Calculated properties

| formula | system | functional | remark | result |
|---|---|---|---|---|
| a shorted capacitor of wurtzite Al0.75Sc0.25N (0001) between Mo(110) electrodes | 8 cation planes thick, ordered alloy with zigzag chains of the rarer cation, bcc Mo strained to fit the film, abrupt single-domain model, planes counted from the interface that the polarization points away from | r2SCAN+rVV10 | not checked against measurements; the electrode is strained by up to 6.3% | out-of-plane polar displacement of cations relative to anions in cation layer 1 0.58 Å; out-of-plane polar displacement of cations relative to anions in cation layer 2 0.57 Å; out-of-plane polar displacement of cations relative to anions in cation layer 3 0.57 Å; out-of-plane polar displacement of cations relative to anions in cation layer 4 0.57 Å; out-of-plane polar displacement of cations relative to anions in cation layer 5 0.56 Å; out-of-plane polar displacement of cations relative to anions in cation layer 6 0.57 Å |
| Sn-substituted anatase TiO2 (5 Sn on Ti sites per 8 formula units) | one quasi-random cell, stress-free | HSE06 on r2SCAN+rVV10 geometries | the same calculation in r2SCAN+rVV10 missed its lab check; these methods wrongly put other TiO2 phases below rutile | total energy referenced to the rutile polymorph 68.3 meV per formula unit |
| isolated neutral Li–In diatomic system | lowest electronic state found, relative to the separate atoms | scalar-relativistic CCSD(T) | not checked against measurements | interaction energy at a separation of 0.35 Å 862.9 eV; interaction energy at a separation of 0.4 Å 609.2 eV; interaction energy at a separation of 0.45 Å 443.7 eV; interaction energy at a separation of 0.5 Å 332.8 eV; interaction energy at a separation of 0.6 Å 200.4 eV; interaction energy at a separation of 0.7 Å 125.8 eV |
| electron-impact ion-pair formation from gas-phase RhH(OAc)2 yielding RhH(OAc)⁺ and OAc⁻ | - | PBE0-D3(BJ)//ωB97X-D3(BJ) | not checked against measurements | thermodynamic threshold (T = 0 K) 8.80 eV |
| Hf-doped InGaZnO4 (R3m, 6.25% of Zn sites, 7.7×10²⁰ cm⁻³) | crystal with Ga and Zn in separate layers, periodic array of neutral dopants, at the undoped r2SCAN lattice, no spin-orbit coupling | TASK on r2SCAN geometries | the same calculation in HSE06 missed its lab check | rigid-band blue shift of the absorption edge of the undoped host at the same electron density 1.362 eV; optical effective mass of the undoped host in the rigid-band approximation at the same electron concentration 0.507 m0; unscreened ħω_p (undoped host, rigid bands, same electron concentration) 2.04 eV |
| aqueous [HfCl2(H2O)5]²⁺ | distorted pentagonal bipyramidal, singlet | ωB97M-V/SMD//B3LYP-D4 with no outer waters | - | orbital energy of the HOMO -10.806 eV; LUMO energy (may be a diffuse state) 0.281 eV; implicit solvation energy -1034.1 kJ/mol; total dipole moment (COM origin) 20.29 D |
| Ga dangling bond (backed by two As and one O) with added F near the interface of Al2O3 on cation-terminated In0.5Ga0.5As(001) | 0.4 Å into the In0.5Ga0.5As from interface 1, the upper cation-terminated (001) face of In0.5Ga0.5As against Al2O3 | HSE06 | one site in one model; the site was built around H, so may be tight; a lower structure may be missing; not checked against measurements | binding energy (positive if bound) relative to interstitial F 6.6 Å into the In0.5Ga0.5As (Fermi level at the VBM of In0.5Ga0.5As) 1.77 eV; binding energy (positive if bound) relative to interstitial F 6.6 Å into the In0.5Ga0.5As (Fermi level at mid-gap of In0.5Ga0.5As) 1.93 eV; binding energy (positive if bound) relative to interstitial F 6.6 Å into the In0.5Ga0.5As (Fermi level at the CBM of In0.5Ga0.5As) 1.93 eV |
| gaseous MoEtCl3 | name: trichloro(ethyl)molybdenum | B2GP-PLYP-D3(BJ)//ωB97X-D3(BJ) | not checked against measurements | vertical IP 8.27 eV; first adiabatic ionization energy (cation relaxes to a rearranged structure) 8.00 eV; EA_v 1.44 eV; adiabatic electron affinity (EA_a) 2.19 eV; anion vertical electron detachment energy (VEDE) 2.87 eV |